crystal, space group, system, method, remark, result
Hf2ZnIn, P4/mmm, "(110) surface plane, 10.7 Å film", r2SCAN+SOC, doubtful: it includes the strain energy of another functional's geometry, surface energy per unit area 1.58 J/m^2
CdAt2, -, "neutral astatine-on-cadmium antisite defect (At_Cd) in a sheet, 36-atom cell", r2SCAN, -, conduction band minimum below the vacuum level 4.81 eV
6H-ZnS, -, "nickel at the zinc position (Ni_Zn) (site 2 of 3), 1 in 18", HSE06, -, total spin magnetic moment of the cell 2 Bohr magnetons; largest atomic spin magnetic moment 1.538 Bohr magnetons
Ba6SSe3Te2, C2/m, "neutral barium monovacancy (V_Ba) (next to 2 S, 3 Se and 1 Te), 36-atom cell", HSE06, "doubtful: the moment doesn't fit the electron count, so bands are partly filled on this k-mesh", calculated largest energy gap near the Fermi level 2.460 eV; calculated energy of the lowest unoccupied state relative to the highest occupied state 0.000 eV; total spin magnetic moment of the cell 1.48 Bohr magnetons; largest atomic spin magnetic moment 0.525 Bohr magnetons